orthorhombic SrCu5Al7 (No. 44) by r2SCAN meta-GGA -> mean Bader basin volume (Sr) 16.7 Å³, mean Bader basin volume (Cu) 17.5 Å³, mean Bader basin volume (Al) 13.2 Å³
triclinic C18H16AuCl2N2P (No. 2) by r2SCAN+rVV10 -> mean Bader basin volume (N) 14.4 Å³, mean Bader basin volume (H) 6.1 Å³, mean Bader basin volume (Au) 31.6 Å³, mean Bader basin volume (C) 11.1 Å³, mean Bader basin volume (P) 9.6 Å³, mean Bader basin volume (Cl) 32.3 Å³